Calculated properties

formula; symmetry; case; method; remark; result
GeSc2Te4; I-4; -; GGA-PBEsol; -; formation energy -0.58 eV/atom
Ba2 Cd1; I4/mmm; (110) slab, 8.9 Å film; r2SCAN+SOC; -; work function 2.50 eV
Nb2 Pd9 Y1; I4/mmm; neutral Y-on-Pd antisite defect (Y_Pd) (site 3 of 4), 24-atom cell; r²SCAN; -; density of states within about 0.4 eV of the Fermi level 0.473 states/eV per atom
FePt3Ni12; Fmmm; Au substituting for Ni (next to 8 Ni and 4 Pt), 1 in 24; r²SCAN; -; substitution energy 0.72 eV
Cu2 Ge1 Hf2 Sb2 Si1; P-4m2; -; LDA+SOC; -; density of states within about 0.4 eV of the Fermi level 0.255 states/eV per atom
Al2 Cu1 Pt1 Ru2; P4/mmm; (110) slab, 4.3 Å film; r²SCAN; -; "mean distance to the nearest neighbour 2.525 Å; distance between the film's outermost nuclei 3.207 Å; shortest distance between two atoms 2.486 Å"
Au1 Ba1 Mg2 Zn1; I4mm; (100) slab, 9.0 Å film; MS1; doubtful: it includes the strain energy of another functional's geometry; surface energy 0.68 J/m2
Al1 Ga7 S3 Se5; P3m1; neutral S-on-Se antisite defect (S_Se) (site 5 of 5), 48-atom cell; r2SCAN+D3(BJ); -; "mean outward shift of the defect site's first shell of neighbours -0.054 Å; largest shift of a host atom 0.054 Å"
In2 Ir1 Sr1; Cmcm; K on the Sr site (K_Sr), 1 in 8; GGA-PBEsol; -; density of states within about 0.4 eV of the Fermi level 0.495 states/eV per atom
MnAsS4; C2/m; sheet, 2 layers; HSEsol; -; net magnetic moment 0.39 μB/atom
Au1 La1 Si1 Zn2; C2; Sb on the Si site (Sb_Si), 1 in 5; SOGGA11; doubtful: it includes the strain energy of another functional's geometry; substitution energy -0.44 eV
Al2 As1 In1 N2; Cm; -; vdW-DF2; -; density of states within about 0.4 eV of the Fermi level 0.059 states/eV per atom